r²SCAN gives LuNiSi2 in Cmcm a nearest neighbours (Ni–Si) of 2.22 Å and a nearest neighbours (Lu–Si) of 2.94 Å. r²SCAN predicts that YAu₂Ga₂ in #139 has a nearest neighbours (Ga–Ga) of 2.40 Å, a nearest neighbours (Au–Ga) of 2.57 Å and a nearest neighbours (Y–Ga) of 3.33 Å. r²SCAN predicts that Zr₂AsP in #194 has a nearest neighbours (Zr–P) of 2.60 Å and a nearest neighbours (Zr–As) of 2.79 Å. r²SCAN gives CaNiIrGe₂ in #119 a nearest neighbours (Ir–Ge) of 2.41 Å, a nearest neighbours (Ni–Ge) of 2.41 Å and a nearest neighbours (Ca–Ge) of 3.15 Å. r2SCAN+U predicts that MgFeSi₂O₆ in #15 has a nearest neighbours (Si–O) of 1.59 Å, a nearest neighbours (Mg–O) of 2.02 Å and a nearest neighbours (Fe–O) of 2.06 Å. r2SCAN+rVV10 predicts that La₆IrP₂S₃ in #12 has a nearest neighbours (La–Ir) of 2.87 Å, a nearest neighbours (La–P) of 2.94 Å and a nearest neighbours (La–S) of 3.00 Å. r2SCAN+rVV10 gives Bi₃IrS₆ in #11 a nearest neighbours (Ir–S) of 2.34 Å and a nearest neighbours (Bi–S) of 2.58 Å. r²SCAN gives Mg₅Pt₄Cu in #123 a nearest neighbours (Mg–Pt) of 2.70 Å and a nearest neighbours (Mg–Cu) of 2.71 Å.